DFT results

amorphous InGaZnO4 with a low mass density of 5.24 g cm⁻³, O atom (neighbours Zn at 2.12 Å (which has 4 O), In at 2.12 Å (5 O), In at 2.16 Å (3 O), Zn at 2.27 Å (4 O); 2.98 Å from the defect) at an O vacancy holding one H (charge 0; as H on metal; the missing O was bonded to 1 In, 1 Ga and 1 Zn; nearest metals In at 1.5 Å, Ga at 1.8 Å, Zn at 2.2 Å, Zn at 3.4 Å and Zn at 3.5 Å); HSE06 on r2SCAN geometries (remark: a learned potential made the glass; this form is never the stable one in HSE06); net s spin on the atom (in its PAW sphere): 0.007 electrons; net p spin on the atom (in its PAW sphere): 0.037 electrons